Computed values

* Hf2ZrS6, sheet, -2% in-plane biaxial strain: PET-OMat-S (machine-learned potential) energy relative to the unstrained cell 9.492 meV/atom, mean in-plane stress, positive in tension -2.042 N/m